Computed values

formula, symmetry, case, functional, remark, calculated band gap [eV], measured
Zn3CaO4, "R-3m, #166", -, WC, -, 1.56, -
Mg2HgCd2S5, "R3m, #160", -, HSE06, -, 1.91, -
orthorhombic InS, Pnnm, -, HSE06, -, 1.62, "band gap = 2.07 eV (β, orthorhombic, indirect)"
Cu3Ga, "Pm-3m, #221", -, PBEsol, -, 0.00, -
CsH2N, Cm, -, HSE06, -, 3.06, -
AlGa3SbAs3, "Pm, #6", -, HSE06, -, 0.87, -
TeS2, "C2, #5", under an applied pressure of 2 GPa, LDA, -, 0.79, -
ordered Sn0.5Si0.5O2, "Cmmm, #65", under an applied pressure of 15 GPa, HSE06, -, 4.94, -
SnCu2Ni, "P4/mmm, #123", -, r²SCAN-L, -, 0.00, -
Ca2BaP2, "P-3m1, #164", -1.5% strain applied along the [11-20] axis, r²SCANh, -, 2.27, -
Al6AgCuTi4, "C2/m, #12", -, HSE06, -, 0.00, -
SnPb2BeTe4, "P2/m, #10", -, HSE06, -, 0.00, -
SnV2, "I4/mmm, #139", under an applied pressure of 3 GPa, PBEsol, -, 0.00, -
Ti3CuN, P63/mmc, -, HSE06, -, 0.00, -
GeSc2Te4, "R-3m, #166", +1% (0001) biaxial strain, HSE06, -, 1.30, -
Zn4Pd4CaBa, "Cmmm, #65", -, HSEsol, -, 0.00, -
Sn4S5, "I4/m, #87", "(110) biaxial strain, ε_∥ = +2.4%, ε_⊥ = 0", r²SCAN+D3(BJ), -, 0.00, -
ordered MnS0.25Te0.75, "R3m, #160", -, HSE06, not the ground state, 1.17, -
B2 AlRh, "Pm-3m, #221", -, r²SCAN, -, 0.00, -
LiTlS, P3m1, -, HSE06, -, 1.88, -
AlGa5InAs7, "R3m, #160", -, r²SCAN+D3(BJ), -, 0.71, -
Ba2MgCaSe4, P2/m, -, AM05, -, 1.72, -
wurtzite InSb, -, -0.75% strain applied along the [0001] axis, HSE06, -, 0.39, "unstrained InSb (ZnS type, F-43m): band gap = 0.17 eV (298 K)"
Sc2InN3, I4/mmm, at 10 GPa, HSE06, -, 1.53, -